Calculated properties

ZnInGa2As3Te (space group Cmc21), (110) surface, against: TiO2 by HSE06, as a correction to r²SCAN => ionization energy I from DFT-HSE06 5.15 eV, E_vac − EC (HSE06) 4.05 eV
Li2GeSe2S (space group Cmc2_1), (100)-oriented surface, against: water by HSE06, as a correction to r²SCAN+rVV10 => ionization energy I from DFT-HSE06 6.17 eV, E_vac − EC (HSE06) 3.38 eV
Bi2GaZrVO9 (space group Cm), (010) surface by HSE06, as a correction to r²SCAN+rVV10 => ionization energy I from DFT-HSE06 10.42 eV, electron affinity χ of the lowest-energy surface calculated with HSE06 7.70 eV
BeZnAsI (space group Pna2_1), (010)-oriented surface, against: water by HSE06, as a correction to r²SCAN+rVV10 => ionization energy I from DFT-HSE06 5.85 eV, E_vac − EC (HSE06) 2.86 eV
V2O5·3H2O (space group C2), (20-1)-oriented surface by HSE06, with the vacuum from r²SCAN+rVV10 => ionization energy I from DFT-HSE06 8.38 eV, electron affinity χ of the lowest-energy surface calculated with HSE06 6.78 eV
(H3O)CdCl2F (space group P-3m1), (0001) surface by HSE06, as a correction to r²SCAN+rVV10 => ionization energy I from DFT-HSE06 8.85 eV, electron affinity χ of the lowest-energy surface calculated with HSE06 3.81 eV
PbSi2O6 (space group P-31m), (10-11) surface by HSE06, as a correction to r²SCAN+rVV10 (remark: about 0.8 eV less on a face of like energy) => ionization energy I from DFT-HSE06 9.06 eV, electron affinity χ of the lowest-energy surface calculated with HSE06 6.32 eV
Mo3Se2S20 (space group P1), (0001)-oriented surface, against: water by HSE06, as a correction to r²SCAN+rVV10 => ionization energy I from DFT-HSE06 6.26 eV, E_vac − EC (HSE06) 4.10 eV
K3GaAs2 (space group Ibam), (100)-oriented surface by HSE06, as a correction to r²SCAN+rVV10 => ionization energy I from DFT-HSE06 2.64 eV, E_vac − EC (HSE06) 1.15 eV
Cs2NaGaAs2 (space group Ibam), (100)-oriented surface by HSE06, as a correction to r²SCAN+rVV10 => ionization energy I from DFT-HSE06 2.32 eV, E_vac − EC (HSE06) 0.36 eV
MgNiO3 (space group R-3), (0001)-oriented surface, atoms: relaxed in HSE06 by HSE06, as a correction to r²SCAN+rVV10 => ionization energy I from DFT-HSE06 9.14 eV, E_vac − EC (HSE06) 6.03 eV
Cs2Mg2AlSbTe3 (space group Cm), (010)-oriented surface by HSE06, as a correction to r²SCAN+rVV10 => ionization energy I from DFT-HSE06 2.53 eV, electron affinity χ of the lowest-energy surface calculated with HSE06 0.21 eV
AlGe2VO8 (space group Cmmm), (010)-oriented surface by HSE06, as a correction to r²SCAN+rVV10 => ionization energy I from DFT-HSE06 8.46 eV, electron affinity χ of the lowest-energy surface calculated with HSE06 6.19 eV
Lu4Sc4GaAl7O24 (space group P-1), (1-10) surface, against: InP by HSE06, as a correction to r²SCAN => ionization energy I from DFT-HSE06 8.14 eV, E_vac − EC (HSE06) 1.36 eV
YHfTaO6 (space group P21/c), (001) surface, against: SiC by HSE06, as a correction to r²SCAN (remark: about 0.5 eV less on a face of like energy) => ionization energy I from DFT-HSE06 8.51 eV, E_vac − EC (HSE06) 2.54 eV
Ni3(Se2O7)(SeO4)2 (space group Cmcm), (010) surface by HSE06, as a correction to r²SCAN+U+rVV10 => ionization energy I from DFT-HSE06 9.81 eV, electron affinity χ of the lowest-energy surface calculated with HSE06 5.65 eV
ScInSe2 (space group R-3m), (0001)-oriented surface by HSE06, as a correction to r²SCAN+rVV10 => ionization energy I from DFT-HSE06 3.54 eV, electron affinity χ of the lowest-energy surface calculated with HSE06 3.20 eV
SbSi6N7 (space group P31c), (10-10)-oriented surface, against: Si by HSE06, as a correction to r²SCAN => ionization energy I from DFT-HSE06 5.81 eV, E_vac − EC (HSE06) 2.26 eV
KBaBi(BO3)2 (space group C2/m), (001)-oriented surface, against: Si by HSE06, as a correction to r²SCAN+rVV10 => ionization energy I from DFT-HSE06 4.64 eV, E_vac − EC (HSE06) 0.37 eV
9R-carborundum (space group R3m), (11-20)-oriented surface, against: water by HSE06, as a correction to r²SCAN+rVV10 => ionization energy I from DFT-HSE06 6.39 eV, E_vac − EC (HSE06) 3.19 eV; vs lab value: SiC (4H, P63mc): electron affinity 3.8 eV (approximate value); SiC (phase not stated): ionisation energy 6.46 eV (p-type; sum of electron affinity and band gap)
Ga(OH)2F (space group P212121), (100) surface, atoms: as cut, against: InP by HSE06, as a correction to r²SCAN+rVV10 => ionization energy I from DFT-HSE06 9.76 eV, E_vac − EC (HSE06) 3.78 eV
LiTiIO6 (space group R-3), (0001) surface by HSE06, with the vacuum from r²SCAN+rVV10 => ionization energy I from DFT-HSE06 9.99 eV, electron affinity χ of the lowest-energy surface calculated with HSE06 6.01 eV
Zn3MoO6 (space group P-421m), (001) surface by HSE06, as a correction to r²SCAN+rVV10 => ionization energy I from DFT-HSE06 10.23 eV, electron affinity χ of the lowest-energy surface calculated with HSE06 6.99 eV
NdTbGaAlO6 (space group P-1), (-112) surface, against: GaN by HSE06, as a correction to r²SCAN (remark: 4f levels left out) => ionization energy I from DFT-HSE06 7.92 eV, E_vac − EC (HSE06) 1.09 eV